Simulation summary

Compound; Symmetry; System; Method; Remark; Result
Li2HfF6; P-31m; (11-20) surface, 10.1 Å film; DFT-PBEsol; -; calculated energy band gap 4.72 eV
SiGe; P3m1; P substituting for Ge (site 1 of 3), 1 in 12; DFT-PBE; -; calculated energy of the lowest unoccupied state relative to the highest occupied state 0.000 eV
hexagonal MoW2NbS8; P-6m2; neutral S vacancy (VS) (site 2 of 4), 36-atom cell, μ_i = μ_i(pure element); SevenNet-l3i5 (machine-learned potential); doubtful: it includes the strain energy of another functional's geometry; ΔE_f 1.43 eV
4H-Cu; P63/mmc; (0001) surface, 10.5 Å thin film; DFT-PBE; -; density of electronic states g(E) within roughly 0.2 eV on either side of the Fermi level 0.337 states/eV per atom
C15 NbCr2; Fd-3m; Ti substituting for Cr, 1 in 16; DFT-r2SCAN; -; density of electronic states g(E) within roughly 0.4 eV on either side of the Fermi level 0.821 states/eV per atom
Al2B4P5N; C222; -; r2SCAN+rVV10; doubtful; effective mass of electrons 0.35 m₀
PdSn; -; (010) film, about 8 Å thick, with Ag for the outermost Pd; DFT (LDA); -; density of electronic states g(E) within roughly 0.2 eV on either side of the Fermi level 0.436 states/eV per atom
beta-ZrNCl; -; isolated sheet, 3 monolayers; vdW-DF-cx; -; ionization potential (IP) 6.66 eV
orthorhombic ordered Sn0.5Si0.5O2; Cmmm; (0 1 0) surface, 6.4 Å thin film; DFT-PBEsol; -; ionization potential (IP) 7.59 eV
monoclinic ordered SnS0.25Se1.75; Pm; -; r2SCAN+rVV10; -; "calculated largest gap near E_F 0.961 eV; calculated energy of the lowest unoccupied state relative to the highest occupied state 0.961 eV"
tetragonal KO4I; I41/a; S substitutional on I (SI), 1-in-4 replacement; optB88-vdW; -; "net μ_spin per cell 1 μ_B; maximum local spin moment 0.241 μ_B"
ilmenite TiNiO3; -; neutral Ni self-interstitial (Ni_i), 40-atom supercell; DFT-PBE; -; maximum local spin moment 1.440 μ_B
1T'-TaTe2; C2/m; isolated sheet, 1L; rev-vdW-DF2; -; work function φ 5.00 eV
orthorhombic GeZrO4; Cmmm; (0 1 0) surface, 13.4 Å thin film; HSE06@PBE; -; calculated direct band gap 3.111 eV
tetragonal Ru2NbTi; P4/mmm; neutral Ru vacancy (VRu), 32-atom supercell; DFT-PBEsol; -; density of electronic states g(E) within roughly 0.4 eV on either side of the Fermi level 0.688 states/eV per atom
Ba2S3; I41md; -; DFT (LDA); doubtful: it includes the strain energy of another functional's geometry; formation enthalpy -1.79 eV/atom